[DFT (r2SCAN)] Sc₂GeSe (R3̄m, rhombohedral): basal-plane resistivity scaling figure of merit (ρ0λ) = 45.24 10⁻¹⁶ Ω m², ρ × λ parallel to the c axis = 52.19 10⁻¹⁶ Ω m²
[DFT (r2SCAN)] Ir₂Au (I4/mmm, tetragonal): basal-plane resistivity scaling figure of merit (ρ0λ) = 7.274 10⁻¹⁶ Ω m², ρ × λ parallel to the c axis = 8.271 10⁻¹⁶ Ω m²
[DFT (r2SCAN)] Hf₂MoRu (P4/mmm, tetragonal): basal-plane resistivity scaling figure of merit (ρ0λ) = 6.933 10⁻¹⁶ Ω m², ρ × λ parallel to the c axis = 9.377 10⁻¹⁶ Ω m²
[DFT (r2SCAN)] MgNbGa₂ (P4/mmm, tetragonal): basal-plane resistivity scaling figure of merit (ρ0λ) = 12.33 10⁻¹⁶ Ω m², ρ × λ parallel to the c axis = 9.056 10⁻¹⁶ Ω m²
[DFT-PBEsol] Hf2NbC3 (P-3m1): basal-plane resistivity scaling figure of merit (ρ0λ) = 14.16 10⁻¹⁶ Ω m², ρ × λ parallel to the c axis = 13.19 10⁻¹⁶ Ω m², ν (Hill average) = 0.199, longitudinal wave velocity of the polycrystalline aggregate = 6.923 km s⁻¹, transverse wave speed cT in a polycrystalline solid = 4.242 km s⁻¹, Debye temperature ΘD from the average sound velocity = 612.8 K
[DFT-PBEsol] Ti₂AgNiAl₂ (P6̄m2, hexagonal): basal-plane resistivity scaling figure of merit (ρ0λ) = 32.65 10⁻¹⁶ Ω m², ρ × λ parallel to the c axis = 4.207 10⁻¹⁶ Ω m², ν (Hill average) = 0.312, longitudinal wave velocity of the polycrystalline aggregate = 5.984 km s⁻¹, transverse wave speed cT in a polycrystalline solid = 3.125 km s⁻¹, Debye temperature ΘD from the average sound velocity = 423.5 K
[DFT-PBEsol] V₂Pd₂C (R3̄m, rhombohedral): basal-plane resistivity scaling figure of merit (ρ0λ) = 5.672 10⁻¹⁶ Ω m², ρ × λ parallel to the c axis = 16.38 10⁻¹⁶ Ω m², ν (Hill average) = 0.329, longitudinal wave velocity of the polycrystalline aggregate = 6.028 km s⁻¹, transverse wave speed cT in a polycrystalline solid = 3.045 km s⁻¹, Debye temperature ΘD from the average sound velocity = 442.7 K
[DFT-PBEsol] Hf₂VC₂ (R3̄m, rhombohedral): basal-plane resistivity scaling figure of merit (ρ0λ) = 11.31 10⁻¹⁶ Ω m², ρ × λ parallel to the c axis = 15.16 10⁻¹⁶ Ω m², ν (Hill average) = 0.345, longitudinal wave velocity of the polycrystalline aggregate = 4.780 km s⁻¹, transverse wave speed cT in a polycrystalline solid = 2.323 km s⁻¹, Debye temperature ΘD from the average sound velocity = 331.2 K
[DFT (r2SCAN)] HfSn₂ (I4/mmm, tetragonal): basal-plane resistivity scaling figure of merit (ρ0λ) = 8.941 10⁻¹⁶ Ω m², ρ × λ parallel to the c axis = 9.649 10⁻¹⁶ Ω m²
[DFT (r2SCAN)] yttrium monotelluride (YTe) (P4/nmm, tetragonal): basal-plane resistivity scaling figure of merit (ρ0λ) = 15.84 10⁻¹⁶ Ω m², ρ × λ parallel to the c axis = 37.83 10⁻¹⁶ Ω m²
[DFT-PBEsol] Cu₃Ag (I4/mmm, tetragonal), at the lattice parameters of Cu₃In: basal-plane resistivity scaling figure of merit (ρ0λ) = 7.380 10⁻¹⁶ Ω m², ρ × λ parallel to the c axis = 7.431 10⁻¹⁶ Ω m²
[DFT (r2SCAN)] MgGa3 (I4/mmm): basal-plane resistivity scaling figure of merit (ρ0λ) = 7.493 10⁻¹⁶ Ω m², ρ × λ parallel to the c axis = 7.588 10⁻¹⁶ Ω m²